Calculated properties

Formula & Space group & Theory & V/N [A^3/atom] \\
\hline
Bi$_2$Sb$_2$S$_3$ & R$\bar{3}$m & HSE06+D3 & 25.9 \\
Ag$_2$ZnSiTe$_4$ & I$\bar{4}$ & DFT (r2SCAN) & 30.0 \\
CuIn$_2$AsTe$_2$ & Cc & r2SCAN+rVV10 & 29.3 \\
CrSnAsO6 & P42nm & r2SCAN+U & 10.3 \\